{"formula": "Ni₆InSb", "sg": "#187", "case": "neutral vacant Ni site (VNi) (site 2 of 2), 24-atom supercell", "xc": "HSE", "density of states within about 0.4 eV of the Fermi level [states/eV per atom]": 0.470}
{"formula": "CoSn2", "sg": "I4/mcm", "xc": "TASK", "density of states within about 0.4 eV of the Fermi level [states/eV per atom]": 0.491}